First-principles data

DFT (PBEsol) gives the band of the bend of SiH bonded to three Ru (mixed with the antisymmetric stretch of H bonded to Ru and Si; the 2nd highest in wavenumber of 3 such; one mode per cell) at the reacting site before the step Cl* + SiH3* → SiH3Cl (earlier: SiH3Cl dissociates at its bond to Cl) on Ru(0001) with no preadsorbed species (in-plane cell area of 1.0 nm²) (remark: not checked against measurements) a per-cell infrared absorption intensity for light polarized normal to the surface of 0.8 km/mol.
DFT (PBEsol) predicts that the band of the antisymmetric deformation of CH3 bonded to Si (4 modes per cell) at the reacting site after the step O-H* + SiMe3(OMe) → O-SiMe2(OMe)* + CH4 on hydroxylated α-cristobalite SiO2(101) (single silanols, 4.9 OH/nm²) (in-plane cell area of 1.6 nm²) (remark: not checked against measurements; the product may have lower forms) has a per-cell infrared absorption intensity for light polarized normal to the surface of 7.1 km/mol.
r2SCAN+rVV10 predicts that the band of the bend of SiH bonded to Si (mixed with the bend of SiH bonded to three Si; one mode per cell) at the reacting site after the step SiH3* → SiH* + H2(g) (at two bonded surface atoms (Si-SiH3 and Si-H)) on Si(110) surface with all other sites capped by H (in-plane cell area of 1.3 nm²) (remark: not checked against measurements; the product may have lower forms) has a per-cell infrared absorption intensity for light polarized normal to the surface of 0.5 km/mol.
rev-vdW-DF2 gives the band of the Mo-C stretch of C bonded to Mo and O (the higher in wavenumber of 2 such; one mode per cell) at the reacting site after the step Mo(CO)6 → Mo(CO)5* + CO on hydroxylated (-111) face of monoclinic-phase HfO2 with singly coordinated OH at 2.3 nm⁻² and bridging OH at 2.3 nm⁻² (in-plane cell area of 1.3 nm²) (remark: not checked against measurements; the product may have lower forms) a per-cell infrared absorption intensity for light polarized normal to the surface of 6.7 km/mol.
DFT (PBEsol) predicts that the band of the umbrella of SiH3 bonded to O (mixed with the antisymmetric deformation of SiH3 bonded to O; one mode per cell) at the reacting site after the step O-H* + SiH3(NiPr2) → O-SiH3* + HNiPr2 on a-InGaZnO4 surface at a coverage of 6.9 OH/nm² (in-plane cell area of 1.2 nm²) (remark: not checked against measurements; one small patch, and a learned potential made the glass; the product may have lower forms) has a per-cell infrared absorption intensity for light polarized normal to the surface of 21 km/mol.
rev-vdW-DF2 gives the band of the Si-N stretch of NH2 bonded to Si (mixed with the motion of the slab's own bonds; the higher in wavenumber of 2 such; 2 modes per cell) at the reacting site after the step Ru(chd)(CO)3 → Ru(chd)(CO)2* + CO (chd = 1,3-cyclohexadiene) on β-Si3N4(0001) with 6.0 NH2 and 6.0 NH per nm² (1.5 nm² cell) (remark: not checked against measurements; the product may have lower forms) a per-cell infrared absorption intensity for light polarized normal to the surface of 18 km/mol.